DFT results

La2Zn17 (space group #166)
functional: r²SCAN
occupation n_5d per La atom: 3.4
centre of gravity of the occupied La 5d states with respect to the Fermi energy: -2.06 eV
occupation n_4f per La atom: 0.2
centre of gravity of the occupied La 4f states with respect to the Fermi energy: -1.56 eV
occupation n_3d per Zn atom: 10
centre of gravity of the occupied Zn 3d states with respect to the Fermi energy: -7.63 eV

Mn3NaO12V4 (space group #12)
functional: r2SCAN+U
formation energy: -2.33 eV per atom

LaPtCl (space group R-3m)
functional: r2SCAN+rVV10 shifted to the HSE06 gap
ordinary index no at 589 nm (E ⊥ c): 4.35
refractive index at 589 nm for light polarized along c: 3.26

La2MnO2Se2 (space group Cmc21)
functional: r²SCAN
theoretical band gap: 1.78 eV

In2MgPd9 (space group #123)
functional: r²SCAN
V/N: 15.7 A^3/atom

CaEuRb2Sb2 (space group #115)
functional: r2SCAN+rVV10
average electron effective mass: 0.78 m_e

Fe3TaTi2 (space group #123)
functional: r²SCAN
absolute value of eQV_zz/h at the tantalum nucleus: 606 MHz
highest pure quadrupole resonance frequency of tantalum: 130 MHz

Al6MgZn (space group #38)
functional: r²SCAN
formation energy: 0.02 eV per atom